First-principles data

With DFT (r2SCAN), we obtain for TlAgS [Pbca] a density of 7.86 g/cm³, an energy above competing phases of 36 meV/atom and a cohesive energy of 2.90 eV/atom. With vdW-DF-cx, we obtain for Bi2In2Te5 [P-3m1] a volume of 32 Å³/atom. With r2SCAN, from the optical spectrum, we obtain for NaLi3Cu2Sn2 [R3m] a plasma energy of the free electrons of 6.11 eV. With DFT (r2SCAN), we obtain for Zr4Tc [I4/m] a shear modulus of 48 GPa and a Young's modulus of 126 GPa. Calculations on CaDyTaWN4 [Pmma] with DFT (r2SCAN) yield an energy of formation of -1.4 eV/atom. With the Wannier-Mott model (on r2SCAN's masses and permittivity), we obtain for Li2CaSi4S4 [P-3m1] (remark: by the Wannier-Mott model) a calculated binding energy of the exciton that the optical gap counts of 0.04 eV. With hybrid DFT (HSE06), we obtain for NaNbS2 [P63/mmc] a calculated least direct gap of 1.82 eV. Calculations on Ir3Ge2Te [P21/c] (without spin polarization) with r2SCAN+rVV10 yield a volume of 17 Å³/atom. Calculations on Rb2Cu2TiSe4 [P42/mcm] with r2SCAN+rVV10 yield a calculated band gap of 1.6 eV. Calculations on V2BS [P63/mmc] with DFT (PBEsol) yield a bulk modulus of 207 GPa. Calculations on CrRhF6 [R-3] with r2SCAN+U yield a shear modulus of 42 GPa and a Young's modulus of 101 GPa. Calculations on Zr3TaN4 [Pm-3m] with DFT (r2SCAN) yield a density of 9.09 g/cm³, a cohesive energy of 7.21 eV/atom and a states at Fermi level of 0.358 per eV per atom. Calculations on CeMo2O8 [P-3m1] with HSE06, with r2SCAN's spin-orbit correction yield a calculated band gap in the photodiode of 3.48 eV. With r2SCAN+rVV10, we obtain for ZrRuIrIn [F-43m] a net moment of 0.0 μB/atom. With Boltzmann transport at a constant relaxation time (r2SCAN's bands fitted to HSE06's, with spin-orbit coupling), we obtain for Pb5Bi4Sn2Te11Se2 [P-1] (temperature: 600, bands: hse06) a Seebeck coefficient without doping at 600 K of -174 μV/K. With DFT (r2SCAN), we obtain for Lu4SnGe2O12 [C2/m] (temperature: 300) a lattice thermal conductivity along c at 300 K by the Boltzmann equation in r2SCAN of 11.47 W/(m K). Calculations on MgPdO3 [C2/m] with r2SCAN+rVV10 yield a density of 5.31 g/cm³, an energy above competing phases of 66 meV/atom and a cohesive energy of 4.45 eV/atom. With DD-RSH-CAM with spin-orbit coupling, we obtain for A-site-ordered quadruple perovskite PbHg3Ti4O12 [Im-3] a calculated excess of the least direct gap over the band gap by DD-RSH-CAM of 0.00 eV. With hybrid DFT (HSE06), we obtain for Ba2Zr7O16 [R-3] a calculated least direct gap of 5.67 eV and a calculated band gap with spin-orbit coupling of 5.43 eV. Calculations on HgGa2Si6Se2 [R-3m] with HSE06 with spin-orbit coupling where it matters, over all directions yield a mean electron mass of 0.34 m_e. Calculations on K6Ta3Nb3O12(BO3)4 [P-62m] with hybrid DFT (HSE06) yield a calculated band gap of 3.8 eV. Calculations on ZnGa2ON2 [P3m1] (temperature: 300, grain: 20) with Boltzmann equation in PET-MAD, on a structure that the potential relaxed and DFT didn't yield a mean lattice thermal conductivity in grains of 20 nm at 300 K by the Boltzmann equation in a learned potential of 11.25 W/(m K). Calculations on HfSnS3 [P21/c] with DFT (r2SCAN) yield a shear modulus of 28 GPa and a Young's modulus of 67 GPa. Calculations on rock-salt ZnS [Fm-3m] with hybrid DFT (HSE06) yield a calculated least direct gap of 3.41 eV, a density of 4.94 g/cm³ and an energy above competing phases of 321 meV/atom. In the lab, ZnS (cubic, F-43m) shows a band gap of 3.68 eV (298 K). In the lab, ZnS (α, hexagonal, P63mc) shows a density of 3.98 g/cm³. With hybrid DFT (HSE06), we obtain for Cs3VTe4 [Cmc21] a calculated least direct gap of 1.73 eV and a calculated band gap with spin-orbit coupling of 1.58 eV. Calculations on Mn4FeCoAs4 [I222] with DFT (r2SCAN) yield a bulk modulus of 44 GPa. With DFT (r2SCAN), we obtain for Er2MoO6 [P2/c] a shear modulus of 79 GPa and a Young's modulus of 205 GPa. With phonons at Γ and the response to a field (r2SCAN+rVV10), we obtain for MgCd3Sb8 [C222] (temperature: 600, bands: hse06, carriers: holes, doping: 19) a static permittivity, as AMSET was given it of 22.7 and a polar phonon's effective energy of 11 meV. Calculations on SiB2O5 [Pbam] with DFT (r2SCAN) yield a net moment of 0.0 μB/atom. Calculations on Mg2Sb2Te5 [P-3m1] with DFT (r2SCAN) yield a net moment of 0.0 μB/atom. Calculations on Ca4TlPb3 [I4/mmm] with DFT (r2SCAN) yield a net moment of 0.0 μB/atom. With AMSET without the carriers' screening of phonons (r2SCAN's bands fitted to HSE06's, with spin-orbit coupling), we obtain for As2Te2Se [R-3m] (temperature: 600, bands: hse06, carriers: holes, doping: 19) a rate at which polar phonons scatter holes in the pure crystal at 600 K of 78.3 per ps and a Seebeck coefficient with 10¹⁹ holes per cm³ at 600 K by AMSET of 412 μV/K.